Pb5SSe4 [C2/m] / DFT-r2SCAN (remark: doubtful) / hole conductivity effective mass (directional harmonic mean) 0.139 m_0
ordered NaIn0.5Ga0.5Te2 [I-42m] / DFT-PBEsol / hole conductivity effective mass (directional harmonic mean) 0.893 m_0 / elastic stiffness constant C11 30.20 GPa / elastic stiffness constant C12 27.70 GPa / elastic stiffness constant C13 18.78 GPa / elastic stiffness constant C33 42.37 GPa